DFT results

a single Rh adatom on bare AlN(10-10) by rev-vdW-DF2 (remark: the same calculation in r2SCAN+rVV10 missed its lab check on barriers) -> ΔE_hop, easy direction 0.464 eV, E_a for hopping along the second-fastest diffusion direction 1.233 eV
Mn adatom on Cu(111) by r²SCAN+rVV10 (remark: this method missed its lab check on barriers) -> ΔE_hop, easy direction 0.029 eV
a single Mo adatom on Ru(0001) with Mn in a quarter of its top layer by RPBE (remark: not checked against measurements; the added element's arrangement is assumed) -> ΔE_hop, easy direction 0.954 eV
isolated P adatom on the bare TiN(100) surface by RPBE (remark: the same calculation in r2SCAN+rVV10 missed its lab check on barriers; the program warned about an electronic state) -> ΔE_hop, easy direction 1.194 eV
isolated rhodium atom adsorbed on the graphene basal plane by DFT-PBEsol (remark: the same calculation in r2SCAN+rVV10 missed its lab check on barriers) -> ΔE_hop, easy direction 0.365 eV
a single Co adatom on Mo(110) with Ni in a quarter of its top layer by DFT-PBEsol (remark: not checked against measurements; the added element's arrangement is assumed) -> ΔE_hop, easy direction 0.667 eV, exchange diffusion barrier with a surface atom 0.708 eV
single adatom of Co on a one-layer-thick MoTe₂ sheet by HSE06//r²SCAN+rVV10 (remark: the same calculation in r2SCAN+rVV10 missed its lab check on barriers; the adatom is metastable, as it's lower once it enters or rearranges the surface; assumes that the spin changes freely along the path) -> ΔE_hop, easy direction 0.102 eV
N adatom on Ti(0001) by RPBE (remark: the same calculation in r2SCAN+rVV10 missed its lab check on barriers) -> ΔE_hop, easy direction 0.614 eV
Mo adatom on Nb(110) by r²SCAN+rVV10 (remark: this method missed its lab check on barriers) -> ΔE_hop, easy direction 0.430 eV
a single Cu adatom on W(110) under 1.5% of biaxial compression by RPBE (remark: not checked against measurements) -> ΔE_hop, easy direction 0.251 eV
adsorbed Ru monomer on compressively strained Ir(111) (1.5%, biaxial) by DFT-PBEsol (remark: not checked against measurements) -> ΔE_hop, easy direction 0.269 eV
one copper atom adsorbed on the bare (0001) face of β-phase Si₃N₄ by r²SCAN+rVV10 (remark: this method missed its lab check on barriers; the surface is metastable, as it has a lower form) -> ΔE_hop, easy direction 0.713 eV
a single Ir adatom on Si(100)-(2×1), with one Cl on each dimer atom by DFT-PBEsol (remark: the same calculation in r2SCAN+rVV10 missed its lab check on barriers; the adatom is metastable, as it's lower once it enters or rearranges the surface; it may sink or react before it hops; it lies within the top layers, so is no ordinary adatom; the saddle lies beneath the surface) -> ΔE_hop, easy direction 1.153 eV
one Cu adatom on 0.25 ML S/Co(0001) by RPBE (remark: not checked against measurements; the added element's arrangement is assumed) -> ΔE_hop, easy direction 0.514 eV
lone Mo adatom on the Cu-alloyed Ta(110) surface, with Cu in 25% of top-layer sites by DFT-PBEsol (remark: not checked against measurements; the added element's arrangement is assumed) -> ΔE_hop, easy direction 1.313 eV, exchange diffusion barrier with a surface atom 0.575 eV
single Rh atom adsorbed on the bare Ta-terminated θ-TaN(0001) surface by RPBE (remark: the same calculation in r2SCAN+rVV10 missed its lab check on barriers) -> ΔE_hop, easy direction 0.427 eV
a single W adatom on bare MgO(100) by DFT-PBEsol (remark: the same calculation in r2SCAN+rVV10 missed its lab check on barriers; assumes that the spin changes freely along the path) -> ΔE_hop, easy direction 1.097 eV
W adatom on Al(111) by DFT-PBEsol (remark: the same calculation in r2SCAN+rVV10 missed its lab check on barriers; functionals disagree on its spin) -> ΔE_hop, easy direction 0.198 eV, exchange diffusion barrier with a surface atom 0.114 eV
homoepitaxial Pt adatom on Pt(111) under 1.5% biaxial compressive strain by RPBE (remark: not checked against measurements) -> ΔE_hop, easy direction 0.292 eV
homoepitaxial Rh adatom on Rh(111) by DFT-PBEsol (remark: the same calculation in r2SCAN+rVV10 missed its lab check on barriers; functionals disagree on its spin) -> ΔE_hop, easy direction 0.144 eV
isolated In adatom on the bare InAs(110) surface by r²SCAN+rVV10 (remark: this method missed its lab check on barriers) -> ΔE_hop, easy direction 0.188 eV, E_a for hopping along the second-fastest diffusion direction 0.534 eV